Simulation summary

- SiSe$_{2}$ in #164, biaxially strained by +0.75% in the (0001) plane: r²SCAN+D3(BJ) electron effective mass 0.32 m0
- BaCdSn$_{2}$O$_{6}$ in #155: DFT (PBEsol) electron effective mass 0.18 m0
- C$_{22}$H$_{10}$Cl$_{4}$N$_{2}$ in #2, under 1 GPa: HSE06+D3(BJ) electron effective mass 1.80 m0
- SiIBr$_{2}$ in #12: rev-vdW-DF2 electron effective mass 0.98 m0
- urea (CH4N2O) in P-421m: rVV10 electron effective mass 0.74 m0
- rock-salt MgO: rev-vdW-DF2 electron effective mass 0.35 m0
- C$_{2}$HCl$_{5}$ in #62, under 1.5 GPa: r²SCAN+D4 electron effective mass 2.04 m0
- Xe in #229: r²SCAN+D3(BJ) electron effective mass 0.41 m0
- C$_{6}$H$_{16}$O$_{4}$P$_{2}$ in #2: HSE06+D3 electron effective mass 1.07 m0
- ZnSiO3 in R32: LDA (VWN) electron effective mass 0.33 m0
- InGa$_{2}$TeSe$_{2}$, free-standing 2D crystal, in-plane uniaxial ε = +1%, ⊥ shortest lattice translation: DFT (PBEsol) electron effective mass 0.16 m0
- Be2HgZn2Se5 in R3m, -1.5% uniaxial strain along [11-20]: DFT (r2SCAN) electron effective mass 0.16 m0
- Ag$_{3}$BrI$_{2}$ in #44: GFN1-xTB (tight binding) electron effective mass 0.44 m0
- MgPdO$_{3}$ in #194: hybrid DFT (HSE06) electron effective mass 1.36 m0
- PbCdSe$_{2}$ in #26: MN15-L electron effective mass 0.46 m0
- C4H5BrClN3 in P-1: r²SCAN+D3(BJ) (remark: doubtful) electron effective mass 3.90 m0
- Cd$_{3}$HgSe$_{4}$ in #25: hybrid DFT (HSE06) electron effective mass 0.08 m0
- Pb$_{7}$S$_{2}$Se$_{2}$Te$_{3}$ in #12: DFT (r2SCAN) (remark: doubtful) electron effective mass 0.17 m0
- C$_{4}$H$_{4}$N$_{8}$ in #14: HSE06+D3(BJ) electron effective mass 1.58 m0
- C6H4BCl3N2Se in C2/m, at 3 GPa: HISS electron effective mass 1.98 m0
- Al$_{8}$C$_{2}$S$_{7}$O in #8, biaxially strained by -0.75% in the (010) plane: MS-PBEl electron effective mass 0.35 m0
- Al$_{2}$TeO$_{6}$ in #162, biaxially strained by +3% in the (11-20) plane: DFT (PBEsol) electron effective mass 0.26 m0
- C$_{4}$H$_{10}$Se in #1: r²SCAN+D3(BJ) electron effective mass 1.15 m0
- Be$_{2}$Zn$_{5}$S$_{7}$ in #160, biaxially strained by +2% in the (0001) plane: PBEsol+D4 electron effective mass 0.23 m0